Computed values

| crystal | space group | functional | result |
|---|---|---|---|
| Fe₃Ni₂O₂₄P₆W | R3 | r²SCAN+U | phosphorus 3p occupation number per atom 1.0; centre of gravity of the occupied P 3p states with respect to the top of the valence band -6.17 eV; oxygen 2p occupation number per atom 5.1; centre of gravity of the occupied O 2p states with respect to the top of the valence band -3.99 eV |
| InRu₂Zr | P4/mmm | r2SCAN | indium 5p occupation number per atom 2.2; band center ε_5p − E_F of occupied In states -3.02 eV |
| Li₄NpTe₈Y₃ | R3̄m | r²SCAN+rVV10 | tellurium 5p occupation number per atom 4.8; centre of gravity of the occupied Te 5p states with respect to the top of the valence band -2.46 eV |
| Ag₂Al₂Au₅ | C2/m | r2SCAN | silver 4d occupation number per atom 9.8; band center ε_4d − E_F of occupied Ag states -4.89 eV; gold 5d occupation number per atom 9.7; band center ε_5d − E_F of occupied Au states -4.90 eV; aluminum 3p occupation number per atom 2.5; band center ε_3p − E_F of occupied Al states -4.25 eV |
| Ag₂AlGaSr | Imm2 | r2SCAN | silver 4d occupation number per atom 9.8; band center ε_4d − E_F of occupied Ag states -5.18 eV; gallium 4s occupation number per atom 1.3; band center ε_4s − E_F of occupied Ga states -6.55 eV; gallium 4p occupation number per atom 2.8; band center ε_4p − E_F of occupied Ga states -2.47 eV |
| CaI₂N₂ | C2/m | r²SCAN+rVV10 | nitrogen 2p occupation number per atom 3.0; centre of gravity of the occupied N 2p states with respect to the top of the valence band -4.91 eV; iodine 5p occupation number per atom 5.7; centre of gravity of the occupied I 5p states with respect to the top of the valence band -1.04 eV |
| Ag₂F₆LiSc | P2₁/c | r2SCAN | silver 4d occupation number per atom 10; centre of gravity of the occupied Ag 4d states with respect to the top of the valence band -0.45 eV; scandium 3d occupation number per atom 1.1; centre of gravity of the occupied Sc 3d states with respect to the top of the valence band -4.20 eV; fluorine 2p occupation number per atom 5.7; centre of gravity of the occupied F 2p states with respect to the top of the valence band -3.50 eV |
| Mg12RhCu6 | Im-3 | r2SCAN | rhodium 4d occupation number per atom 9.0; band center ε_4d − E_F of occupied Rh states -2.16 eV; copper 3d occupation number per atom 9.9; band center ε_3d − E_F of occupied Cu states -3.25 eV |
| BiSb₂Sc₄Se | P2/m | r2SCAN | antimony 5s occupation number per atom 1.6; band center ε_5s − E_F of occupied Sb states -9.89 eV; antimony 5p occupation number per atom 4.0; band center ε_5p − E_F of occupied Sb states -3.00 eV; selenium 4p occupation number per atom 4.8; band center ε_4p − E_F of occupied Se states -4.69 eV |
| Au₆InPt | Amm2 | r2SCAN | indium 5p occupation number per atom 2.4; band center ε_5p − E_F of occupied In states -4.48 eV |
| K₄Pu₃S₈Zr | R3̄m | r²SCAN+rVV10 | potassium 3p occupation number per atom 6.0; band center ε_3p − E_F of occupied K states -15.09 eV; plutonium 6d occupation number per atom 2.0; plutonium 5f occupation number per atom 5.4; band center ε_5f − E_F of occupied Pu states -1.04 eV; zirconium 4d occupation number per atom 2.6 |
| CuMn₂Ti₃ | P4/mmm | r2SCAN | titanium 3d occupation number per atom 3.0; band center ε_3d − E_F of occupied Ti states -1.75 eV; manganese 3d occupation number per atom 5.8; band center ε_3d − E_F of occupied Mn states -2.18 eV; copper 3d occupation number per atom 9.6; band center ε_3d − E_F of occupied Cu states -3.57 eV |
| AuHfPdPt | I4̄m2 | r2SCAN | hafnium 5d occupation number per atom 2.9; band center ε_5d − E_F of occupied Hf states -3.42 eV; palladium 4d occupation number per atom 9.3; band center ε_4d − E_F of occupied Pd states -3.37 eV; platinum 5d occupation number per atom 9.0; band center ε_5d − E_F of occupied Pt states -3.50 eV |
| Ti2RhIr | Cmcm | r2SCAN | titanium 3d occupation number per atom 2.8; band center ε_3d − E_F of occupied Ti states -2.87 eV; rhodium 4d occupation number per atom 8.3; band center ε_4d − E_F of occupied Rh states -3.49 eV; iridium 5d occupation number per atom 8.0; band center ε_5d − E_F of occupied Ir states -3.74 eV |
| CuSe₈Ta₄ | P6₃/mmc | r2SCAN | copper 3d occupation number per atom 9.7; band center ε_3d − E_F of occupied Cu states -2.30 eV; tantalum 5d occupation number per atom 3.9; band center ε_5d − E_F of occupied Ta states -2.86 eV; selenium 4p occupation number per atom 4.4; band center ε_4p − E_F of occupied Se states -3.50 eV |
| Cs2Be2AsP | Cm | r²SCAN+rVV10 | phosphorus 3p occupation number per atom 4.1; centre of gravity of the occupied P 3p states with respect to the top of the valence band -1.94 eV |